DFT results

* Li₂SrTa₂O₇ (I4/mmm, no. 139), -1.5% [001] uniaxial strain: r²SCAN electron effective mass 0.45 m₀
* CsW₃Cl₉ (P3̄, no. 147), +1.6% equibiaxial strain in (0001): optB88-vdW (remark: doubtful: the average over energy may be far from the value at the Fermi level itself, and can even change the other way) mean density of states in a window of roughly ±0.4 eV centred on EF 0.393 states/eV per atom
* InGaO₃ (Cm, no. 8), +3% [001] uniaxial strain: GGA-PBEsol length of lattice vector a 11.95 Å, unit cell dimension b 3.167 Å, lattice parameter c 6.600 Å, crystallographic density Dx 6.453 g/cm3, average nearest-neighbour interatomic distance 1.961 Å, min. Ga–1NN distance 1.867 Å
* VMn₂Tl (Fm3̄m, no. 225): GGA-PBEsol (remark: doubtful) mean density of states in a window of roughly ±0.2 eV centred on EF 0.705 states/eV per atom, mean Fermi speed 2.805 10⁵ m/s, spin polarization ratio near the Fermi energy 3.96 %, polycrystalline shear modulus in the Voigt-Reuss-Hill approximation 22.31 GPa, E_VRH 62.74 GPa, elastic stiffness constant C11 123.7 GPa
* FeCo₂ (R3m, no. 160), -3% equibiaxial strain in (101̄0): SevenNet-l3i5 (machine-learned potential) (remark: doubtful) V/N 11.0 Å^3/atom
* CuBiBr₂I₂ (P2/m, no. 10): PET-OMAD-S+D3(BJ) (machine-learned potential) E_f -0.65 eV per atom
* TiNiGeSi (Pmn2₁, no. 31): revPBE V/N 14.3 Å^3/atom
* Cd₃SeTe₂ (P3m1, no. 156), pressurized to 6 GPa: bond-order (force field) (remark: without LO-TO splitting) ω_max(Γ) 249 1/cm
* ordered CdS₀.₅Se₀.₅ (P3m1, no. 156), +0.5% [112̄0] uniaxial strain: Stillinger-Weber (force field) V/N 26.3 Å^3/atom
* TaW₂N₃ (P6̄m2, no. 187), -2% equibiaxial strain in (0001): GGA-PBE mean density of states in a window of roughly ±0.2 eV centred on EF 0.414 states/eV per atom, elastic strain energy 19.27 meV/atom, mean in-plane stress (negative in compression) -14.89 GPa
* ZrS₂ (Pca2₁, no. 29), +1.5% [100] uniaxial strain: r²SCAN mh* (harmonic average over directions) 0.394 m₀, elastic strain energy 2.130 meV/atom, stress along the uniaxial loading direction (positive for tension) 2.245 GPa
* VHfCN (R3m, no. 160): MACE-MPA-0 (machine-learned potential) V/N 10.5 Å^3/atom
* MnNi₂Si (Pm3̄m, no. 221): GGA-PBEsol (remark: not the ground state) V/N 11.3 Å^3/atom
* ordered Mg₀.₅Cd₀.₅In₂Te₄ (F4̄3m, no. 216): GGA-PBE V/N 34.3 Å^3/atom
* TiMoC (R3m, no. 160): MACE-MPA-0 (machine-learned potential) (remark: without LO-TO splitting) ω_max(Γ) 502 1/cm
* Fe₂Co₄InSi (R3̄m, no. 166): MACE-MPA-0 (machine-learned potential) V/N 12.2 Å^3/atom
* ZnSe₂ (P6₃/mmc, no. 194): PBE+D3(BJ) E_f -0.04 eV per atom
* Sn5Si3C4 (Pm): revTPSS mean density of states in a window of roughly ±0.4 eV centred on EF 0.129 states/eV per atom
* Zn3PBi (Pmm2), +2.4% biaxial strain in the (001) plane: WC V/N 22.1 Å^3/atom
* Ge3N4 (I-43d): GGA-PBE V/N 11.6 Å^3/atom
* Pd₃Nb₂Se₈ (Pbam, no. 55): HSE06@PBE theoretical electronic band gap 0.95 eV
* Ge2Sb2S5 (Cm): LDA E_f -0.33 eV per atom
* ordered Hg₀.₅Zn₀.₅Se₀.₅Te₀.₅ (R3m, no. 160): MACE-MPA-0 (machine-learned potential) V/N 30.2 Å^3/atom
* PtNi3Ge4 (Pm), -1% biaxial strain in the (100) plane: PW91 mean density of states in a window of roughly ±0.2 eV centred on EF 0.344 states/eV per atom
* Si7C (P-43m): r²SCAN V/N 17.3 Å^3/atom
* calcite LuBO₃: HSE06@PBE theoretical electronic band gap 6.87 eV
* AlBNP (R3m, no. 160): GGA-PBEsol length of lattice vector a 3.159 Å, lattice parameter c 15.89 Å, crystallographic density Dx 3.003 g/cm3, average nearest-neighbour interatomic distance 1.766 Å
* ferroelectric CsH₂PO₄, -0.8% equibiaxial strain in (001): r²SCAN elastic strain energy 0.367 meV/atom, mean in-plane stress (negative in compression) -0.521 GPa
* rock-salt RbBr (Fm-3m): r²SCAN mh* (harmonic average over directions) 1.528 m₀, m.p. 876.1 K [experiment: melting point = 965 K]
* TiNbMo2 (P2/m): GGA-PBEsol lowest optical-branch frequency at the BZ center (negative for an imaginary mode) 166.2 1/cm
* ordered Sn₃Mg₀.₅Zn₀.₅O₄, nanosheet, in-plane εxx = εyy = +4%: WC electron effective mass 0.46 m₀
* HfSi₃O₈ (C2, no. 5), +1.6% [001] uniaxial strain: PET-OMAD-S (machine-learned potential) V/N 18.3 Å^3/atom